Simulation summary

With rev-vdW-DF2, we obtain for SiH3F adsorbed on tetragonal MoSi2(110) with mixed Mo/Si termination a shortest adsorbate-surface Si-Si bond length of 2.46 Å, a shortest adsorbate-to-substrate Si–Mo bond distance of 2.83 Å, a shortest adsorbate-to-substrate H–Mo bond distance of 1.82 Å, an intra-adsorbate F–Si bond length of 1.63 Å and a d_max(Si-H) within the adsorbate of 1.86 Å.